First-principles data

At the r²SCAN level, a Zn atom (bonded to 4 O; 3.15 Å from the defect) at interstitial H (charge -1; as H on metal; nearest metals Zn at 1.7 Å, Zn at 1.8 Å, Ga at 3.0 Å, Ga at 3.0 Å and Zn at 3.2 Å) in amorphous-phase InGaZnO4 (remark: not checked against measurements; a learned potential made the glass; usually not the lowest form at this charge; without the cell's charged background, about 0.2 eV higher per unit of positive charge; with the core hole its sign may differ) shows a ΔEB(Zn 1s, initial state) with respect to the pristine-film Zn average of 0.03 eV and an initial-state contribution to the Zn 1s binding energy shift, referenced to the same atom with no defect present of 0.02 eV.